| Crystal | Space group | System | Theory | Remark | Result |
|---|---|---|---|---|---|
| the aqueous conversion of [Fe(CN)2(H2O)4]⁺ (octahedral, sextet, ligand bound by 2 C) to [Fe(CN)(HCN)(OH)(H2O)3]⁺ (octahedral, sextet, ligand bound by 1 C and 1 N, protonated at C) | - | balanced by liquid water; ligand, in any protonation state: cyanide | r2SCAN-D4/SMD//B3LYP-D4 with no outer waters | not checked against measurements | standard Gibbs energy change at 25 °C -17.2 kJ/mol |
| zinc oxide | - | Mn atom occupying a Zn lattice site, charge +2, spin 3/2, about Cs symmetry, nucleus: Zn with 4 O at 1.94 to 2.13 Å, 3.28 Å from the atom with the most spin, mean of 3 alike | HSE06 | the isotropic part lacks core polarization | isotropic ⁶⁷Zn hyperfine coupling a 1.96 MHz; axial ⁶⁷Zn hyperfine coupling b (A∥ = a + 2b) 0.20 MHz |
| amorphous HfO2 with 6.7 OH/nm² | - | reaction [C5H7O2]* + HfCp(NMe2)3 → NMe2* + [C5H7O2]Hf(C5H5)(NMe2)2* (HfCp(NMe2)3 = (cyclopentadienyl)tris(dimethylamido)hafnium) at a full inhibitor layer of acetylacetone (enol) (bound by Hacac + OH* → C5H7O2* + H2O; 3.3 per nm²), less one molecule per cell,, 1.19 nm² cell, gas at 10 Pa | transition-state theory on ωB97M-V//r2SCAN+rVV10 | not checked against measurements; a higher saddle may lie on the way; from a constrained structure, not a true saddle; one patch of a glass that a learned potential made; with estimated vibrations | log10 of the rate constant of the reaction from the adsorbed state in s⁻¹ (250 °C) -13.5 |
| am-InGaZnO4 | - | In atom (neighbours O at 2.09, 2.10, 2.11, 2.18 and 2.30 Å; nearest metal Ga at 2.99 Å; 5.13 Å from the defect) at an O vacancy (charge +1; the missing O was bonded to 1 In, 2 Ga and 1 Zn; nearest metals Ga at 2.0 Å, In at 2.4 Å, Ga at 2.5 Å, Ga at 2.8 Å and Zn at 2.9 Å) | r2SCAN | a learned potential made the glass; it may ionize in a larger cell; this form is never the stable one in HSE06 | net s spin on the atom (in its PAW sphere) 0.006 electrons; net p spin on the atom (in its PAW sphere) 0.003 electrons; net d spin on the atom (in its PAW sphere) 0.002 electrons |
| gaseous RuH(CO) | - | name: carbonylhydridoruthenium | ωB97M-V//ωB97X-D3(BJ) | a ground state's spin is unsure | Ru 5s share of the extra electron's orbital in the relaxed anion 52 %; Ru 4d share of the extra electron's orbital in the relaxed anion 45 %; root-mean-square radius of the extra electron's orbital in the relaxed anion 1.8 Å |
| gas-phase silylation reaction InCl3 + Si2H6 → In(SiH3)Cl2 + SiH3Cl | - | - | ωB97X-D3(BJ) | - | reaction entropy at 298 K and 1 bar 15.9 J/(mol K); zero-point contribution to the reaction enthalpy 2.1 kJ/mol |
| interstitial Cl in amorphous In-Ga-Zn oxide (In:Ga:Zn = 5:1:3) | - | at a site where it rests at charge -1 as a chloride ion, with Cl bonded to Zn at 2.54 Å, Zn at 2.54 Å, Zn at 2.62 Å, In at 2.93 Å, Fermi level at the conduction band minimum, against ½Cl2 | r2SCAN | a learned potential made the glass; not checked against measurements; one site in one model | formation energy (charge -1) -0.94 eV |
| non-polar orthorhombic (Pbcn) ZrO2 with Sn on 18.8% of the cation sites | - | stress-free, one quasi-random Zr26Sn6O64 cell | HSE06 on r2SCAN+rVV10 geometries | not checked against measurements | highest filled level relative to the polar Pca21 phase's (aligned at the anions) -0.31 eV; lowest empty level relative to the polar Pca21 phase's (aligned at the anions) 0.15 eV |
| Ru_2 cluster on hydroxylated α-Al2O3(0001) with 15.3 bridging OH groups per nm² | - | lowest form found, unreacted with the surface | rev-vdW-DF2 | the same calculation in r2SCAN+rVV10 missed its lab check | energy per atom relative to the bulk metal 4.43 eV; binding energy per atom against free atoms (positive if bound) 2.73 eV |
| 3-atom copper nucleus on α-cristobalite SiO2(101) bearing 4.9 single (non-geminal) silanols per nm² | - | lowest heaped or upright form | r2SCAN+rVV10 | may include a change of the surface itself | shortest Cu-Cu distance within the cluster 2.23 Å; shortest distance to a surface O atom 1.98 Å; net Bader charge on the cluster 0.08 e; net Hirshfeld spin moment on the cluster 0.7 μB; adhesion energy against the free cluster frozen in this shape (positive if bound) 1.55 eV |
| an O vacancy near the interface of HfO2/SiO2 on Si(001) | - | 2.1 Å into the amorphous SiO2 from interface 2, the first interface of SiO2 with HfO2, at a site bonded to 2 Si, Fermi level at the VBM of Si, against O2 molecules | r2SCAN | one site in one model; includes a wider rearrangement of the stack; not converged with the cell's size; not checked against measurements | formation energy (charge +1) 6.22 eV |
| RuO4 on Ru(10-15) | - | - | rev-vdW-DF2 | this method missed its lab check | adsorption energy (negative if bound) -6.56 eV; formation energy (against Ru(s), H2O(g) and H2(g)) -0.15 eV |
| gas-phase reaction ZnH(OtBu) → Zn + tBuOH | - | - | PBE0-D3(BJ) | - | magnitude of the transition state's imaginary frequency 1094 cm-1; Zn-H distance in the transition state (breaking bond) 1.613 Å; Zn-O distance in the transition state (breaking bond) 1.928 Å; O-H distance in the transition state (forming bond) 1.665 Å |
| the intermediate in the aqueous oxidation of the Si-Si bond of SiF-Si under the dimer of a nine-atom cage cut from Si(100) and capped with H (a cluster model of silicon) by HO2⁻ | - | 3 further explicit waters, etchant at 1 mol/L, multistep oxidation; at this point: adduct | B3LYP-D4/C-PCM | - | Si-Si distance (bond to the leaving group) 2.372 Å; Si-O distance (new bond) 1.759 Å; angle between the new bond and the bond to the leaving group 130 degrees |
| gas-phase dissociative ionization e⁻ + GaHMeCl → GaHMe + Cl⁺ + 2 e⁻ | - | - | r2SCAN-D4//ωB97X-D3(BJ) | not checked against measurements | thermochemical threshold energy at 0 K 17.65 eV |
| tetragonal zirconium silicate | I41/amd | H at an interstitial site | DD-RSH-CAM | a lower state may be missing; this method missed its lab check | transition level above valence band (+1/-1) 5.85 eV; transition level below conduction band (+1/-1) 2.13 eV |
| O loss from adsorbed MoOCl2 to give MoCl2* and O* on β-Mo2N(001) with Mo/N termination | - | - | rev-vdW-DF2 | this method missed its lab check | activation barrier from the adsorbed reactant 1.03 eV |
| gas-phase dissociation InMe(NCO)⁻ → InMe⁻ + NCO | - | - | ωB97M-V//ωB97X-D3(BJ) | not checked against measurements | dissociation energy at 0 K 4.71 eV |
| trigonal tantalum hemicarbide | P-3m1 | vacancy-mediated Si diffusion, on Ta's site, paired with a vacancy of Ta | r2SCAN | not checked against measurements | solute-vacancy binding energy (positive if they attract) 1.10 eV |
| Pt on free-standing graphene with an N_4 divacancy (N substituting rim carbons) | - | - | r2SCAN+rVV10 | not checked against measurements; the atom falls into the opening, which then holds it; leaving the opening costs more | barrier to pass through the sheet from where it lands 0.00 eV |
| gaseous TaH2F | - | name: fluorodihydridotantalum | B2GP-PLYP-D3(BJ)//ωB97X-D3(BJ) | not checked against measurements; spin-contaminated | vertical electron affinity 0.51 eV |
| gas-phase reaction SiMe3(NHSiMe3) + HF → SiMe2F(NHSiMe3) + CH4 | - | - | CCSD(T)//PBE0-D3(BJ) | - | reaction enthalpy at 298 K -161.1 kJ/mol |
| an extra F atom in amorphous WSi2 | - | mean over cells, at the most stable site | r2SCAN | a most stable site has a host atom moved to another place, and a lower one may have been missed; a learned potential made the glass | distance from F to the nearest host atom 1.68 Å; coordination number of F 1.3 |
| gas-phase reaction NbH3Cp2 → NbH3Cp + Cp | - | - | optB88-vdW//PBE0-D3(BJ) | not checked against measurements | reaction enthalpy at 298 K 446.2 kJ/mol |